slab model of the orthorhombic Pca21 Hf0.5Zr0.5O2 (011) surface (free-standing, 6 cation layers), spontaneous polarization along c, Hf/Zr/Hf/Zr plane sequence, 3 H2O/37 Å² adsorbed on each face, 1 H⁺/37 Å² shifted from the + face to the − face by HSE06 on r2SCAN+rVV10 geometries (remark: not checked against measurements; some molecules are loosely bound and turn easily; sensitive to the arrangement of H) => vacuum level (VL) offset of the +P face with respect to the −P face -0.22 eV, change in ionization potential relative to the bare film (from the bulk VBM, averaged over both surfaces) -0.28 eV
slab model of the orthorhombic Pca21 HfO2 (111) surface (free-standing, 5 cation layers), biaxially strained by +1.5%, positive and negative faces capped with OH⁻ and H⁺ respectively, 1 of each per 46 Å² cell, polar axis [001] by PBEsol on r2SCAN+rVV10 geometries (remark: not checked against measurements; sensitive to the arrangement of H) => vacuum level (VL) offset of the +P face with respect to the −P face 0.56 eV
slab model of the orthorhombic Pca21 ZrO2 (011) surface (free-standing, 4 cation layers), c as the polar axis, uptake of 3 H2O per surface plus transfer of 1 H⁺ from the positive to the negative surface, cell area 38 Å² by PBEsol on r2SCAN+rVV10 geometries (remark: not checked against measurements; some molecules are loosely bound and turn easily; sensitive to the arrangement of H) => vacuum level (VL) offset of the +P face with respect to the −P face -0.02 eV